DFT results

| compound | space group | system | method | remark | result |
|---|---|---|---|---|---|
| Fe3PdC | #221 | - | HISS | - | calculated VBM–CBM gap 0.00 eV |
| PtNi4Al5 | #123 | - | DFT-HSE06 | - | formation energy from the elements -0.80 eV per atom |
| Pt3SO5 | #146 | - | rVV10 | - | B0 74 GPa |
| Sn3Si5GeC3 | #8 | +3% (001) biaxial strain | DFT-PBEsol | without LO-TO splitting | maximum zone-center phonon frequency (no LO-TO splitting) 700 cm⁻¹ |
| Ba2CaH6 | Fm-3m | - | r2SCAN+D3(BJ) | - | electron effective mass 0.42 mₑ |
| Ag4TiTe4 | #121 | -3% (110) biaxial strain | HISS+SOC | - | calculated minimum direct band gap 1.968 eV; E_strained − E_unstrained 11.42 meV/atom; average in-plane normal stress (+ tensile, − compressive) -2.145 GPa |
| β-ZrSi | - | +1% (010) biaxial strain | DFT-HSE06 | - | average DOS within approximately ±0.2 eV of the Fermi level 0.216 states/eV per atom; E_strained − E_unstrained 3.845 meV/atom; average in-plane normal stress (+ tensile, − compressive) 3.431 GPa |
| Pb6Se2S3 | #5 | - | DFT-PBEsol | - | formation energy from the elements -0.41 eV per atom |
| Ga2Se2S3 | #12 | - | DFT (LDA) | - | electron effective mass 0.20 mₑ |
| Ca2Mg2SnGe | Imma | - | DFT (LDA) | - | formation energy from the elements -0.56 eV per atom |
| ordered Hf0.25Zr0.75C | #221 | - | PET-OMAD-S (machine-learned potential) | - | S-wave velocity of the polycrystalline material 4.169 km/s; elastic Debye temperature θD 591.3 K |
| Nb3Fe | #225 | - | DFT-r2SCAN | doubtful: a missing or small moment may come from starting with too little spin, or none | atomic volume 15.8 Å³ per atom |
| BaTi2O5 | Pmmn | - | DFT-PBEsol | - | formation energy from the elements -3.17 eV per atom |
| β-NaFeO2-type MgSnN2 | - | - | DFT-r2SCAN | - | mean electronic dielectric constant ε∞ 5.505; mean long-wavelength refractive index 2.346 |
| Cu2NiSiO4 | #10 | - | PBEsol+U | - | magnetic moment per atom 0.25 μB per atom |
| Sb4Se3 | #166 | - | r2SCAN+D4 | - | formation energy from the elements -0.18 eV per atom |